First-principles data

formula  case  functional  remark  relative energy with respect to the wurtzite phase [meV per formula unit]
cubic zinc-blende ZnO with 4.17% of the cations substituted by Na and 4.17% by Ga  cell and ions relaxed to zero stress, single Zn44Na2Ga2O48 SQS cell  DFT-PBEsol  not checked against measurements  23.7
NaCl-type AlN with 4.17% Sr and 4.17% Ti substitution on the cation sublattice  cell and ions relaxed to zero stress, single Al44Sr2Ti2N48 SQS cell  DFT-r2SCAN  the same calculation in r2SCAN+rVV10 missed its lab check  399.3
layered hexagonal ZnO, held flat, with Ge substituted on 2.08% of cation sites and 2.08% of cation sites left vacant for charge compensation  cell and ions relaxed to zero stress, single Zn46GeO48 SQS cell  DFT (LDA)  not checked against measurements  106.1
zinc blende GaN with Zn on 6.25% of the cation sites and W on 2.08% of the cation sites  stress-free, one quasi-random Ga44Zn3WN48 cell  HSE06 on r2SCAN+rVV10 geometries  not checked against measurements  8.1
NaCl-type AlN with 8.33% Be and 8.33% Si substitution on the cation sublattice  cell and ions relaxed to zero stress, single Al40Be4Si4N48 SQS cell  HSE06 on r2SCAN+rVV10 geometries  the same calculation in r2SCAN+rVV10 missed its lab check  356.8
Y-substituted AlN in the zinc blende structure, with an Y cation site fraction of 25%  cell and ions relaxed to zero stress, single Al36Y12N48 SQS cell  HSE06 on r2SCAN+rVV10 geometries  not checked against measurements  -65.3
cubic zinc-blende GaN with 16.7% of the cations substituted by Zn and 16.7% by Sn  cell and ions relaxed to zero stress, single Ga32Zn8Sn8N48 SQS cell  DFT-r2SCAN  not checked against measurements  -7.6
layered hexagonal (held flat) ZnO with Y on 12.5% of the cation sites and compensating vacancies on 6.25% of the cation sites  stress-free, one quasi-random Zn39Y6O48 cell  r2SCAN+rVV10  not checked against measurements  112.1
layered hexagonal (held flat) AlN with Be on 12.5% of the cation sites and Sn on 12.5% of the cation sites  stress-free, one quasi-random Al36Be6Sn6N48 cell  DFT-r2SCAN  not checked against measurements  282.3
NaCl-type GaN with 25% Mg and 25% Ge substitution on the cation sublattice  cell and ions relaxed to zero stress, single Ga24Mg12Ge12N48 SQS cell  DFT-r2SCAN  the same calculation in r2SCAN+rVV10 missed its lab check  607.6
(Na, In) co-doped layered hexagonal ZnO with 4.17% Na and 4.17% In on the cation sites, layers held flat  cell and ions relaxed to zero stress, single Zn44Na2In2O48 SQS cell  DFT-PBEsol  not checked against measurements  100.4
NaCl-type AlN with 25% Be and 25% Sn substitution on the cation sublattice  cell and ions relaxed to zero stress, single Al24Be12Sn12N48 SQS cell  DFT (LDA)  the same calculation in r2SCAN+rVV10 missed its lab check  388.5
layered hexagonal (held flat) AlN with Ca on 25% of the cation sites and Sn on 25% of the cation sites  stress-free, one quasi-random Al24Ca12Sn12N48 cell  DFT-PBEsol  not checked against measurements  172.3
rock salt Al0.67Sc0.33N with Mg on 4.17% of the cation sites and Si on 4.17% of the cation sites  stress-free, one quasi-random Al28Sc16Si2Mg2N48 cell  DFT (LDA)  the same calculation in r2SCAN+rVV10 missed its lab check  13.0
(Zn, Zr) co-doped layered hexagonal Al0.75Sc0.25N with 2.08% Zn and 2.08% Zr on the cation sites, layers held flat  cell and ions relaxed to zero stress, single Al34Sc12ZrZnN48 SQS cell  HSE06 on r2SCAN+rVV10 geometries  not checked against measurements  109.3
(Be, Ge) co-doped layered hexagonal AlN with 4.17% Be and 4.17% Ge on the cation sites, layers held flat  cell and ions relaxed to zero stress, single Al44Be2Ge2N48 SQS cell  DFT-PBEsol  not checked against measurements  212.7